Formula & Symmetry & System & Theory & Remark & Result \\
\hline
SrCa2Pt9 & R-3m & Ta substituting for Sr, 1 in 4 & DFT-r2SCAN & - & density of states within about 0.4 eV of the Fermi level 0.550 states/eV per atom \\
WMoTe$_4$ & #31 & - & TPSS & - & density of states within about 0.4 eV of the Fermi level 0.303 states/eV per atom \\
ZrCo$_3$Si$_2$ & #191 & neutral cobalt monovacancy (V$_\text{Co}$), 36 atoms/cell & SOGGA11 & - & density of states within about 0.4 eV of the Fermi level 0.719 states/eV per atom \\
uranium oxyselenide (UOSe) & #129 & - & LDA+U+SOC & doubtful & density of states within about 0.4 eV of the Fermi level 0.040 states/eV per atom \\
Sr$_3$Pd$_4$Bi$_2$Sb$_2$ & #164 & indium at the bismuth position (In$_\text{Bi}$), 1 in every 8 substituted & DFT-HSE06 & - & density of states within about 0.4 eV of the Fermi level 0.269 states/eV per atom \\
CaIr$_2$Si & #141 & aluminum at the silicon position (Al$_\text{Si}$), 1 in every 8 substituted & DFT-r2SCAN & - & density of states within about 0.4 eV of the Fermi level 0.402 states/eV per atom \\
Bi2SbTe4 & Imma & - & DFT-HSE06 & - & density of states within about 0.4 eV of the Fermi level 0.332 states/eV per atom; energy of mixing from Bi3Te4 and Sb3Te4 in the Cmmm structure -1.498 meV/atom \\
Ag$_2$Cu & #123 & - & DFT-HSE06 & - & density of states within about 0.4 eV of the Fermi level 0.227 states/eV per atom \\
Ge$_3$SiC$_4$ & #6 & - & SOGGA & - & density of states within about 0.4 eV of the Fermi level 0.233 states/eV per atom \\
Y$_4$RuIr$_2$ & #166 & neutral interstitial hydrogen atom (H$_\text{i}$), 28 atoms/cell & SOGGA11 & - & density of states within about 0.4 eV of the Fermi level 0.498 states/eV per atom \\
Zr$_3$SSe$_3$Te$_2$ & #156 & - & optB88-vdW & - & density of states within about 0.4 eV of the Fermi level 0.249 states/eV per atom \\
Hf$_2$Cr$_3$Mn & #166 & zirconium at the hafnium position (Zr$_\text{Hf}$), 1 in every 8 substituted & DFT-PBEsol & - & density of states within about 0.4 eV of the Fermi level 0.849 states/eV per atom \\
LaPt$_4$CuGa$_2$ & #166 & silicon at the gallium position (Si$_\text{Ga}$), 1 in every 8 substituted & DFT (LDA) & - & density of states within about 0.4 eV of the Fermi level 0.395 states/eV per atom \\
Pt$_9$AuCu$_2$ & #123 & neutral platinum monovacancy (V$_\text{Pt}$) (site 4 of 4), 48 atoms/cell & HISS & - & density of states within about 0.4 eV of the Fermi level 0.545 states/eV per atom \\
TiAg$_4$ & #12 & scandium at the titanium position (Sc$_\text{Ti}$), 1 in every 6 substituted & r2SCAN+SOC & - & density of states within about 0.4 eV of the Fermi level 0.564 states/eV per atom \\
Ta$_2$RhC & #166 & niobium at the tantalum position (Nb$_\text{Ta}$), 1 in every 14 substituted & DFT-PBEsol & - & density of states within about 0.4 eV of the Fermi level 0.551 states/eV per atom \\